Compound & Space group & Functional & Result \\
\hline
hexagonal NdPtIn & P$\bar{6}$2m, hexagonal & HSE06 & density of electronic states g(E) within roughly 0.2 eV on either side of the Fermi level 0.524 states/eV per atom; degree of spin polarisation around E$_F$ -13.86 %; maximum site-projected spin moment 3.102 μB \\
monoclinic BaSr$_2$Ag$_3$O$_6$ & C2/m, monoclinic & r2SCAN & average volume per atom 15.5 Å3/atom \\